First-principles data

reaction O2* → 2 O* on Ir(111) precovered with 1.9 (MeCp) per nm², periodic surface cell of 1.61 square nanometres by RPBE//rev-vdW-DF2 => activation energy from the adsorbed reactant 0.11 eV, reverse reaction barrier with respect to separately adsorbed products 1.98 eV
reaction Ru(cyclo[C(CH(CH3)2)CHCHC(CH2)CHCH])(chd)* → Ru(chd)* + cyclo[C(CH(CH3)2)CHCHC(CH2)CHCH]* on Ru(0001), chd: 1,3-cyclohexadiene by rev-vdW-DF2 (remark: this method missed its lab check) => activation energy from the adsorbed reactant 0.73 eV
the reaction RhCl(PF3)* → RhCl* + PF3* on Al/Rh-terminated RhAl(110) by rev-vdW-DF2 (remark: this method missed its lab check) => activation energy from the adsorbed reactant 0.82 eV
reaction Al(iPr-amd)(C2H5)2* → Al(iPr-amd)(C2H5)* + C2H5* on Al/Ni-terminated NiAl(110), iPr-amd: N,N'-diisopropylacetamidinate by RPBE//rev-vdW-DF2 (remark: the reactant is unbound in this method, so this means little) => activation energy from the adsorbed reactant 1.27 eV